Calculated properties

| Compound | Case | Theory | Remark | Stable defect charge at EF − EV = 0, with EV that of a-InGa3Zn2O8 [e] | Equilibrium defect charge in the n-type limit, EF = EC of amorphous InGa3Zn2O8 [e] |
|---|---|---|---|---|---|
| interstitial O atom in the vicinity of the a-Al2O3/a-InGa3Zn2O8 interface | 4.4 Å past interface 1 into the amorphous InGa3Zn2O8, for q = +2 bound to 1 In + 2 O, for q = -2 bound to 1 Ga + 1 In + 1 Zn | TASK | one site in one model; shallow levels aren't counted; the defect moves or rebonds away from this site; its depth differs with its charge | 0.00 | -2 |
| N on O's site near the interface of amorphous HfO2 on amorphous InGa3Zn2O8 | 1.9 Å into the amorphous HfO2 from interface 1, at a site bonded to 3 Hf + 1 Zn | HISS | one site in one model; shallow levels aren't counted; includes a wider rearrangement of the stack; a more oxidized form may be more stable | 5 | -1 |